Crystal & Theory & net change in energy since the start [eV] \\
\hline
Si: silicon with 1 B and 1 Sn added, and 3 Si removed, in charge state −1, structure adf9e2 & PBEsol & -1.09 \\